Calculated properties

## zinc hafnium oxide (Zn2HfO4) [#12], Sb_Zn, 1 out of 10
PBEsol results
substitution energy: 2.83 eV

## strontium hafnium bismuth oxide (Sr2HfBiO6) [#14], (010) slab, thickness t = 8.9 Å
HSE06 results
remark: doubtful: a missing or small moment may come from starting with too little spin, or none
calculated energy gap: 0.00 eV

## tin germanide (SnGe2) [#141]
r2SCAN+D3(BJ)+SOC results
remark: doubtful: it includes the strain energy of another functional's geometry
E_form: 0.06 eV/atom

## BaSrMgAs2 [Cmc21]
PET-MAD-S 1.6 (machine-learned potential) results
bulk modulus B: 38 GPa

## Co2PtNi2Al3 intermetallic [#65], neutral Ni_Pt, simulation box of 32 atoms
PBEsol results
DOS within ~0.4 eV of EF: 0.881 states/eV per atom

## Mg3Zn2 intermetallic [#12], Al_Zn, 1 out of 12
r²SCAN results
substitution energy: 0.32 eV

## Ni2TeSe3, sheet
HSE03 results
work function φ: 4.79 eV

## Ba3CaCo2Na2N2 [#69]
r²SCAN results
calculated density: 4.499 g/cm^3
mean nearest-neighbour (NN) spacing: 2.542 angstrom
unit cell dimension a: 7.134 angstrom
cell length b: 11.41 angstrom
length of lattice vector c: 11.68 angstrom
mean interatomic distance between barium and its 2 nearest neighbouring atoms: 2.921 angstrom

## Au5Ag6Ga intermetallic, thin (001)-oriented layer, ~12 Å slab cut parallel to the {110} planes of the tetragonal parent structure
HSE06 results
work function φ: 4.52 eV

## K4Ba4Hg4Bi3Sb [#215]
PBEsol results
calculated energy gap: 0.62 eV

## VCrIr6 [P-6m2], neutral V-on-Ir antisite (site 1 of 2), 24-atom cell
PBEsol results
DOS within ~0.4 eV of EF: 0.717 states/eV per atom

## La2Pd3CuAl4 intermetallic [#115], Li_Pd (4-fold site), 1 out of 12
PBEsol results
DOS within ~0.4 eV of EF: 0.726 states/eV per atom